DFT-r2SCAN run on zinc-blende AlAs [F-43m], Cu on Al's site, in its lowest form at each charge (remark: not checked against measurements) finished: isotropic principal value of the elastic dipole (positive if it expands the crystal) (charge -2, Fermi level at the valence band top) = -1.1 eV
DD-r2SCAN run on cubic gallium phosphide, rhenium-for-gallium substitution (Re_Ga), in its lowest form at each charge (remark: not checked against measurements) finished: isotropic principal value of the elastic dipole (positive if it expands the crystal) (charge 0) = -0.8 eV
DD-r2SCAN run on zinc-blende InP [F-43m], interstitial In, in its lowest form at each charge finished: isotropic principal value of the elastic dipole (positive if it expands the crystal) (charge +3, Fermi level at the valence band top) = 14.8 eV